Simulation summary

Compound, Symmetry, Theory, Calculated electronic band gap [eV]
Zn2SiS4, "I-4, no. 82", DD-RSH-CAM with spin-orbit coupling, 4.38